DFT results

We ran DFT-r2SCAN on Mn5Al8 (C2/m, No. 12) and found that its bulk modulus B is 99 GPa.
When Ni5Ge3 (R-3m, No. 166) is calculated with DFT-r2SCAN, the bulk modulus B is 159 GPa.
We ran DFT-r2SCAN on Ca9Cd2CoZr12O36 (P1, No. 1) and found that its bulk modulus B is 141 GPa.
When CaSc4In2S8 (C2/m, No. 12) is calculated with r2SCAN+rVV10, the bulk modulus B is 34 GPa.
When Ag2SnF8 (C2/m) is calculated with DFT-r2SCAN, the bulk modulus B is 46 GPa.
We ran DFT-r2SCAN on Ti4Co7Si4 (P-4m2, No. 115) and found that its bulk modulus B is 206 GPa.
When TaNiAs2 (Pnma, No. 62) is calculated with DFT-r2SCAN, the bulk modulus B is 149 GPa.
When Ce3O (P6_322, No. 182) is calculated with DFT-r2SCAN, the bulk modulus B is 39 GPa.
We ran DFT-PBEsol on Ti2CN (R-3m, No. 166) and found that its bulk modulus B is 286 GPa.
When Zr5As4 (P6_3/mcm, No. 193) is calculated with DFT-r2SCAN, the bulk modulus B is 133 GPa.
We ran DFT-r2SCAN on KMgH2(BH4) (Cmcm, No. 63) and found that its bulk modulus B is 16 GPa.
We ran r2SCAN+U on Ba7Fe8CrAs16O44 (Pm) and found that its bulk modulus B is 64 GPa.